Calculated properties

formula & space group & theory & volume [Å³ per atom] \\
\hline
Ga4PAs2Sb & R3m & PBEsol & 23.5 \\